Crystal & Symmetry & Theory & Volume [Å³/atom] \\
\hline
Br1 Fe1 La1 & P$\bar{3}$m1 & r2SCAN+rVV10 & 27.2 \\
CaEu3PdN2 & R3m & DFT (r2SCAN) & 22.1 \\
Ba3MnO5 & I4/mcm & DFT-PBE & 17.6 \\
S3 Zr2 & P6$_{3}$/mmc & r2SCAN+rVV10 & 21.1 \\